DFT results

m-ZrO2, Ta-Mg pair (Ta_Zr–Mg_Zr), charge -2, spin 1/2, about C1 symmetry, nucleus: Zr with 7 O at 2.07 to 2.26 Å, 3.47 Å from the atom with the most spin by r²SCAN on HSE06 geometries (remark: hardly checked against measurements for such a metal; the isotropic part is numerically unsure by about 3 MHz; the isotropic part lacks core polarization; in a test radical the isotropic part was over 25% off the all-electron value) → ⁹¹Zr isotropic hyperfine coupling constant -4.65 MHz